Formula & Space group & Case & Theory & Lowest optical phonon at the zone centre (negative if imaginary) [cm⁻¹] \\
\hline
orthorhombic magnesium selenide MgSe$_2$ & No. 58 & on the lattice of MgTe2 & PET-OMAD-S (machine-learned potential) & 57.00 \\
GaAl3Sb4 & Amm2 & - & r2SCAN & 49.19 \\